First-principles data

Task: estimate the r2SCAN meta-GGA result for the iron–vacancy pair moving on the indium sublattice in zinc blende InP (F-43m, No. 216) (path: the lowest for long-range travel, charge -3) (remark: a rival form or path lies close; this method missed its lab check).
Answer: energy barrier to migration with the cell volume changed hydrostatically by -1.5% 1.520 eV, energy barrier to migration with the cell volume changed hydrostatically by +1.5% 1.517 eV, migration energy at -2% biaxial strain in the (001) plane for the most favorable orientation 1.380 eV, migration energy at +2% biaxial strain in the (001) plane for the most favorable orientation 1.401 eV, Em under [110] uniaxial stress at -1% strain (most favourable orientation) 1.470 eV and Em under [110] uniaxial stress at +1% strain (most favourable orientation) 1.486 eV

Task: estimate the r2SCAN meta-GGA result for diffusion of interstitial beryllium in c-BN (path: the lowest for long-range travel, charge +2) (remark: not checked against measurements).
Answer: energy barrier to migration with the cell volume changed hydrostatically by -1.5% 1.950 eV, energy barrier to migration with the cell volume changed hydrostatically by +1.5% 1.884 eV, migration energy at -2% biaxial strain in the (001) plane for the most favorable orientation 1.979 eV, migration energy at +2% biaxial strain in the (001) plane for the most favorable orientation 1.840 eV, Em under [110] uniaxial stress at -1% strain (most favourable orientation) 1.897 eV and Em under [110] uniaxial stress at +1% strain (most favourable orientation) 1.865 eV

Q: What does r2SCAN meta-GGA give for Mn migration by the interstitial mechanism in α-Al2O3 (R-3c) (path: the lowest for long-range travel within one plane, charge +1) (remark: a change of spin could lower the barrier; a rival form or path lies close; the supercell may bias an open shell's anisotropy; not checked against measurements)?
A: The energy barrier to migration with the cell volume changed hydrostatically by -1.5% is 2.938 eV, the energy barrier to migration with the cell volume changed hydrostatically by +1.5% is 2.521 eV, the migration energy at -2% biaxial strain in the (001) plane is 3.048 eV, the migration energy at +2% biaxial strain in the (001) plane is 2.405 eV, the Em under [100] uniaxial stress at -1% strain (most favourable orientation) is 2.723 eV and the Em under [100] uniaxial stress at +1% strain (most favourable orientation) is 2.583 eV.